We ran LDA on MgCdSeTe (space group R3m, #160) and found that its directionally averaged hole effective mass (harmonic mean) is 0.228 m_0.
We ran r2SCAN+D3(BJ)-ATM on a two-dimensional structure of ordered GaSe₀.₂₅S₀.₇₅ (space group C2/m, #12) (layer count 1) and found that its directionally averaged hole effective mass (harmonic mean) is 3.267 m_0.
We ran r2SCAN+rVV10 on ordered W₀.₅Mo₀.₅O₃ (space group Pm, #6) (remark: doubtful) and found that its directionally averaged hole effective mass (harmonic mean) is 1.706 m_0.
When RuOs₂P₁₂ (space group P1̄, #2) is calculated with LDA (remark: doubtful), the directionally averaged hole effective mass (harmonic mean) is 0.541 m_0.
When Li₄Tl₂ICl₅ (space group I4̄2m, #121) is calculated with HISS (remark: doubtful), the directionally averaged hole effective mass (harmonic mean) is 1.784 m_0.
We ran revTPSS on a two-dimensional structure of MoTe₂ (space group P6̄m2, #187) (4L) and found that its directionally averaged hole effective mass (harmonic mean) is 0.651 m_0.
We ran r2SCAN+rVV10 on SnO (space group Pca2₁, #29) and found that its directionally averaged hole effective mass (harmonic mean) is 0.830 m_0.
We ran GGA-PBEsol on Ca₂TiGeO₆ (space group I4/m, #87) (remark: doubtful) and found that its directionally averaged hole effective mass (harmonic mean) is 1.751 m_0.
We ran GGA-PBEsol on La₂Si₂O₇ (space group C2/m, #12) (remark: doubtful) and found that its directionally averaged hole effective mass (harmonic mean) is 1.267 m_0.
When Zn₃S₂Te (space group Imm2, #44) is calculated with HSEsol (remark: doubtful), the directionally averaged hole effective mass (harmonic mean) is 0.490 m_0.
When Ca2TeCl2 (space group P-3m1) is calculated with HSE03 (remark: doubtful), the directionally averaged hole effective mass (harmonic mean) is 0.602 m_0.
We ran r²SCAN on MgHg₂Se₃ (space group Cm, #8) and found that its directionally averaged hole effective mass (harmonic mean) is 0.127 m_0, its polycrystalline shear modulus in the Voigt-Reuss-Hill approximation is 14.64 GPa, its E_VRH is 39.97 GPa, its Poisson's ratio (Voigt–Reuss–Hill average) is 0.365, its polycrystalline longitudinal sound velocity is 3.272 km s⁻¹ and its polycrystalline shear wave velocity is 1.506 km s⁻¹.
When Ga₂GeSe (space group I4̄2d, #122) is calculated with GGA-PBEsol, the directionally averaged hole effective mass (harmonic mean) is 0.062 m_0, the polycrystalline shear modulus in the Voigt-Reuss-Hill approximation is 31.42 GPa, the E_VRH is 80.01 GPa, the elastic stiffness coefficient c11 is 86.04 GPa, the elastic stiffness coefficient c12 is 46.68 GPa and the elastic stiffness coefficient c13 is 43.47 GPa.
When Zn₄SSeTe₂ (space group Amm2, #38) is calculated with GGA-PBEsol, the directionally averaged hole effective mass (harmonic mean) is 0.206 m_0.
When Co₃IrSb₄P₄ (space group P1, #1) is calculated with AK13 (remark: doubtful), the directionally averaged hole effective mass (harmonic mean) is 0.410 m_0.
We ran SCAN on SrCaSb₂O₂Se₃ (space group Cm, #8) and found that its directionally averaged hole effective mass (harmonic mean) is 0.281 m_0.
We ran revTPSS on Sb2Ge2O7 (space group C2/m) and found that its directionally averaged hole effective mass (harmonic mean) is 1.262 m_0.
When KAgHfS₃ (space group Cmcm, #63) is calculated with r²SCAN (remark: doubtful), the directionally averaged hole effective mass (harmonic mean) is 0.626 m_0.
We ran GGA-PBEsol on KNaZnSe2 (space group C2/c) and found that its directionally averaged hole effective mass (harmonic mean) is 0.782 m_0.
When MgZnSi₂Sb₂As₂ (space group C2, #5) is calculated with LDA, the directionally averaged hole effective mass (harmonic mean) is 0.145 m_0 and the mixing enthalpy with respect to I212121 MgSiSbAs and I212121 ZnSiSbAs is 9.875 meV per atom.
When MgCdHg₂Te₄ (space group R3m, #160) is calculated with r²SCAN, the directionally averaged hole effective mass (harmonic mean) is 0.092 m_0.
We ran GGA-PBEsol on ordered PbS₀.₆Te₀.₄ (space group R3̄m, #166) and found that its directionally averaged hole effective mass (harmonic mean) is 0.117 m_0, its polycrystalline shear modulus in the Voigt-Reuss-Hill approximation is 29.86 GPa, its E_VRH is 75.43 GPa, its elastic stiffness coefficient c11 is 91.34 GPa and its elastic stiffness coefficient c12 is 27.96 GPa.
We ran GGA-PBEsol on Sr₂MgP₂ (space group Cmc2₁, #36) and found that its directionally averaged hole effective mass (harmonic mean) is 0.554 m_0, its polycrystalline shear modulus in the Voigt-Reuss-Hill approximation is 29.88 GPa, its E_VRH is 74.05 GPa, its maximum phonon frequency at Γ (simulation cell) is 327.4 cm⁻¹, its Poisson's ratio (Voigt–Reuss–Hill average) is 0.239 and its polycrystalline longitudinal sound velocity is 5.128 km s⁻¹.
When W₃Se₄STe (space group Cm, #8) is calculated with r2SCAN+D3(BJ), the directionally averaged hole effective mass (harmonic mean) is 0.864 m_0 and the mixing enthalpy with respect to Cm W₃Se₅Te and Cm W₃S₅Te is 0.535 meV per atom.